First-principles data

MnHfF$_6$ in Fm-3m by derived from our DFT code (r²SCAN) and from the RPA on formation and cohesion (on r²SCAN's orbitals) -> ΔE$_f$(RPA) − ΔE$_f$(DFT) 0.08 eV per atom
SrPtF$_6$ in R-3m by derived from our DFT code (r²SCAN) and from the RPA on formation and cohesion (on r²SCAN's orbitals) -> ΔE$_f$(RPA) − ΔE$_f$(DFT) 0.17 eV per atom
InCrF$_6$ in R-3 by derived from VASP (r²SCAN) and from the RPA on formation and cohesion (on r²SCAN's orbitals) -> ΔE$_f$(RPA) − ΔE$_f$(DFT) 0.18 eV per atom